{"formula": "PuGa2", "sg": "P6/mmm", "xc": "rMS-RPBEl", "net moment [μB/atom]": 1.9}